We ran PBEsol, harmonic on trigonal Bi2 Cs1 Pd3 (space group No. 164) and found that its lowest Γ-point optical phonon frequency (PBEsol, negative if imaginary) is 47 1/cm, its highest Γ-point phonon frequency without LO-TO splitting (PBEsol) is 182 1/cm, its lowest cell-doubling zone-boundary phonon frequency from PBEsol (imaginary frequencies given as negative) is -18 1/cm, its largest imaginary phonon frequency from PBEsol (shown as negative, 0 if none) is -18 1/cm and its upper edge of the PBEsol phonon spectrum is 182 1/cm.

We ran PBEsol, harmonic on tetragonal As6 Co4 K3 W2 (space group No. 139) and found that its lowest Γ-point optical phonon frequency (PBEsol, negative if imaginary) is 27 1/cm, its highest Γ-point phonon frequency without LO-TO splitting (PBEsol) is 320 1/cm, its lowest cell-doubling zone-boundary phonon frequency from PBEsol (imaginary frequencies given as negative) is 14 1/cm, its largest imaginary phonon frequency from PBEsol (shown as negative, 0 if none) is 0 1/cm, its upper edge of the PBEsol phonon spectrum is 324 1/cm and its ⟨ωph⟩ from PBEsol is 179 1/cm.

When monoclinic H1 K1 S1 Si1 (space group No. 11) is calculated with PBEsol, harmonic, the lowest Γ-point optical phonon frequency (PBEsol, negative if imaginary) is 45 1/cm, the highest Γ-point phonon frequency without LO-TO splitting (PBEsol) is 1966 1/cm, the lowest cell-doubling zone-boundary phonon frequency from PBEsol (imaginary frequencies given as negative) is 13 1/cm, the largest imaginary phonon frequency from PBEsol (shown as negative, 0 if none) is 0 1/cm, the upper edge of the PBEsol phonon spectrum is 1977 1/cm and the ⟨ωph⟩ from PBEsol is 423 1/cm.

We ran PBEsol, harmonic on half-Heusler ZrPdPb and found that its lowest Γ-point optical phonon frequency (PBEsol, negative if imaginary) is 149 1/cm, its highest Γ-point phonon frequency without LO-TO splitting (PBEsol) is 188 1/cm, its lowest cell-doubling zone-boundary phonon frequency from PBEsol (imaginary frequencies given as negative) is 72 1/cm, its largest imaginary phonon frequency from PBEsol (shown as negative, 0 if none) is 0 1/cm, its upper edge of the PBEsol phonon spectrum is 204 1/cm and its ⟨ωph⟩ from PBEsol is 138 1/cm.